## bare Ir(111), surface Ir atom (bonded to 9 Ir, and to Cl of the adsorbate; 0.1 Å above the adsorbate-free surface's top heavy atom; one of 2 alike) beside intact adsorbed TiCl4, coverage 0.98 per nm²
r²SCAN ΔSCF on r²SCAN+rVV10 geometries results
remark: its lab check passed, but had no case like this
core-level Ir 4f7/2 binding energy (from the Fermi level, calibrated to one measured line): 60.60 eV
core-level Ir 4f7/2 binding-energy shift (relative to the substrate's own line): -0.21 eV
initial-state part of the Ir 4f7/2 shift (relative to the substrate's own line): -0.25 eV
final-state (screening) part of the Ir 4f7/2 shift (relative to the substrate's own line): 0.04 eV